* Y$_3$Ta$_2$N$_5$O$_2$ (I4/mmm, tetragonal): LC-ωPBE theoretical energy gap 6.53 eV
* TaB12 (Fm-3m): PET-OMat-S (machine-learned potential) lowest optical-branch frequency at the BZ center (negative for an imaginary mode) -107.8 cm⁻¹
* BaAu$_2$SiS$_3$Se (C2, monoclinic), C2 order with 40% unlike pairs: r²SCAN energy per atom referenced to the P1-ordered phase with 50% unlike pairs -1.044 meV/atom
* C$_4$H$_4$TlI$_3$N$_2$ (P$\bar{1}$, triclinic): N12 theoretical energy gap 1.83 eV